formula & symmetry & system & functional & remark & result \\
\hline
Sn$_{2}$GeSiO$_{8}$ & I$\bar{4}$, #82 & - & rigid-ion Morse (force field) & without LO-TO splitting & highest phonon wavenumber at q = 0 (without LO–TO splitting) 884 cm⁻¹ \\
Lu$_{2}$PCl$_{2}$Br & P2/m, #10 & same cell size and shape as Sc$_{2}$PCl$_{2}$Br & HSE06 hybrid DFT & - & calculated smallest direct gap 2.158 eV \\
β1-ZnNi & - & - & DFT-LDA & - & DOS within ~0.2 eV of E$_{F}$ 0.284 states/eV per atom; mean carrier speed at the Fermi energy 7.682 10⁵ m/s \\
AuNaSe & P6$_{3}$/mmc, #194 & - & DFT (PBEsol) & - & V/N 22.6 Å^3/atom \\
ReTiSr$_{2}$O$_{6}$ & Fm$\bar{3}$m, #225 & - & DFT (PBEsol) & - & ΔE$_{f}$ -2.73 eV atom⁻¹ \\
Sn$_{2}$SSe & Pmm2, #25 & ε_[010] = -0.5%, uniaxial & DFT (PBE) & without LO-TO splitting & highest phonon wavenumber at q = 0 (without LO–TO splitting) 119 cm⁻¹ \\
TaMo & Cmmm & - & EAM (force field) & - & bulk modulus K 232 GPa \\
matlockite PbFCl & - & ε_[001] = -4.5%, uniaxial & PET-OMAD-S (machine-learned potential) & - & energy difference ΔE with respect to the unstrained lattice 5.096 meV per atom; uniaxial stress σ (positive in tension) -1.735 GPa \\